First-principles data

free-standing (101) slab of tetragonal (P42/nmc) HfO2 with 6 cation layers, indexed on a 3.6 × 3.6 × 5.2 Å cell, bare, doped with 1 Ta for Hf and 1 N for O per 45 Å² cell, dopants in the outermost cation layer
functional: LDA on r2SCAN+rVV10 geometries
remark: the same calculation in r2SCAN+rVV10 missed its lab check; the doped film is only metastable; the doped film is only metastable with the dopants in the middle
segregation energy from the film's middle (negative if favorable): -0.381 eV per Ta